When the reaction Mo(PhEt)2* + O* → Mo(cyclo[C(CHCH3)CHCHCHCHCH])(PhEt)* + OH* on Mo(321) (PhEt: ethylbenzene) is calculated with harmonic transition-state theory on optB88-vdW//rev-vdW-DF2 (remark: the same calculation in rev-vdW-DF2 missed its lab check on barriers; the barrier may be too low, as DFT didn't follow the whole path), the log10 of the forward rate coefficient in s⁻¹ per surface site at 200 °C, for unit coverages of the reactants is -0.9, the log10 of the forward rate coefficient in s⁻¹ per surface site at 300 °C, for unit coverages of the reactants is 1.4 and the log10 of the forward rate coefficient in s⁻¹ per surface site at 400 °C, for unit coverages of the reactants is 3.1. When the conversion of surface-bound RuF5 and AlH3 into surface-bound AlH3F and RuF4 on Ru(0001) is calculated with harmonic transition-state theory on rev-vdW-DF2 (remark: this method missed its lab check on barriers), the log10 of the forward rate coefficient in s⁻¹ per surface site at 200 °C, for unit coverages of the reactants is 10.7, the log10 of the forward rate coefficient in s⁻¹ per surface site at 300 °C, for unit coverages of the reactants is 11.1, the log10 of the forward rate coefficient in s⁻¹ per surface site at 400 °C, for unit coverages of the reactants is 11.3 and the lg(k_rev/s⁻¹) at 300 °C, site-normalised, unit coverages is -9.0. We ran harmonic transition-state theory on optB88-vdW//rev-vdW-DF2 on BF2* → BF* + F* on Rh(211) (remark: the same calculation in rev-vdW-DF2 missed its lab check on barriers) and found that its log10 of the forward rate constant in s⁻¹ at 200 °C is 3.8, its log10 of the forward rate constant in s⁻¹ at 300 °C is 5.3, its log10 of the forward rate constant in s⁻¹ at 400 °C is 6.4 and its lg(k_rev/s⁻¹) at 300 °C, site-normalised, unit coverages is 5.4. When SiH4(a) → SiH3(a) + H(a) on Si-terminated t-MoSi2(112) predosed to a coverage of 12.1 O atoms/nm² (1.24 nm² cell) is calculated with harmonic transition-state theory on r²SCAN+rVV10//rev-vdW-DF2 (remark: the same calculation in rev-vdW-DF2 missed its lab check on clean surfaces' barriers; the surface itself rearranges; the layer has a lower arrangement that the search missed; the barrier may be too high, as the path starts above the reactants' lowest state; the layer rearranges into a higher form than its reference, and a lower one may exist; may include a further rebuilding of the surface), the log10 of the forward rate constant in s⁻¹ at 200 °C is 3.2, the log10 of the forward rate constant in s⁻¹ at 300 °C is 4.7, the log10 of the forward rate constant in s⁻¹ at 400 °C is 5.9 and the lg(k_rev/s⁻¹) at 300 °C, site-normalised, unit coverages is 1.7. We ran harmonic transition-state theory on r²SCAN+rVV10//rev-vdW-DF2 on the decomposition of adsorbed BHN(C(CH3)(NCH3))(CH3) to adsorbed N,N'-dimethylacetamidinate and adsorbed BH over Ir(111) (Me-amd: N,N'-dimethylacetamidinate) (remark: the same calculation in rev-vdW-DF2 missed its lab check on barriers) and found that its log10 of the forward rate constant in s⁻¹ at 200 °C is 7.4, its log10 of the forward rate constant in s⁻¹ at 300 °C is 8.7, its log10 of the forward rate constant in s⁻¹ at 400 °C is 9.6 and its lg(k_rev/s⁻¹) at 300 °C, site-normalised, unit coverages is 8.0.